Computed values

| Compound | Space group | Functional | ΔE$_f$ [eV atom⁻¹] |
|---|---|---|---|
| GeSe$_3$Ti | #62 | r²SCAN+rVV10 | -0.87 |
| C$_4$W$_9$ | #155 | r2SCAN | 0.01 |
| MnSc$_2$Si | #38 | r2SCAN | -0.48 |
| BCo$_4$P$_3$ | #6 | r2SCAN | -0.39 |
| HfN$_4$Sc$_4$ | #87 | r2SCAN | -1.90 |
| CaCl$_5$CuRb$_2$ | #36 | r²SCAN+rVV10 | -2.10 |
| CoGa$_2$La | #65 | r2SCAN | -0.51 |
| FeH2I5 | P21/m | r²SCAN+U+rVV10 | -0.07 |
| F$_7$PuRb$_2$ | #15 | r²SCAN+U | -3.31 |
| Nb5GaB2 | I4/mcm | r2SCAN | -0.57 |
| Co$_5$Rh | #12 | r2SCAN | 0.00 |
| Bi3CmS6 | P21/m | r²SCAN+rVV10 | -0.90 |
| Fe3Pt2 | Fdd2 | r2SCAN | -0.18 |
| NSbTi$_3$ | #12 | r2SCAN | -1.03 |
| Na$_3$PaPu$_3$Se$_8$ | #166 | r²SCAN+rVV10 | -1.73 |
| CoCuS$_4$Ti | #74 | r2SCAN | -0.91 |
| Ba$_4$IrO$_{10}$Ti$_2$ | #64 | r2SCAN | -2.91 |
| Cl$_2$CuO$_2$Pb$_2$ | #139 | r²SCAN+U+rVV10 | -1.21 |
| I$_2$Sr$_2$Te | #164 | r²SCAN+rVV10 | -1.97 |
| Pd$_6$PtTa$_2$ | #12 | r2SCAN | -0.45 |
| AuNi$_3$Sn$_6$ | #166 | r2SCAN | -0.16 |
| Cu$_3$La$_2$PdSn$_4$ | #115 | r2SCAN | -0.58 |
| AuFe$_3$N | #221 | r2SCAN | -0.08 |
| Bi$_6$O$_{12}$Pu | #2 | r²SCAN+U | -1.65 |
| NiTe$_2$Ti | #64 | r²SCAN+rVV10 | -0.67 |
| AgCd$_2$CoF$_8$ | #65 | r²SCAN+U | -2.15 |
| Br$_6$CsTl$_2$U | #14 | r²SCAN+U | -1.53 |
| ScSrZn$_{17}$ | #160 | r2SCAN | -0.19 |
| CaH$_{12}$O$_{12}$P$_6$Sn | #148 | r²SCAN+rVV10 | -1.35 |
| C$_9$H$_{10}$N$_3$O$_9$Sm | #2 | r²SCAN+rVV10 | -0.88 |
| Li2TlBi3S6 | C2/m | r2SCAN | -0.70 |
| Fe$_3$MnTa$_4$ | #123 | r2SCAN | -0.07 |